formula & case & theory & maximum displacement of the membrane atoms [Å] & net magnetic moment [Bohr magnetons] \\
\hline
one HCl molecule on free-standing graphene with a 16-atom hole (four rings, fused as in pyrene) whose 10 rim atoms are replaced by O & in its physisorption well & r2SCAN+rVV10 & 0.01 & 0.00 \\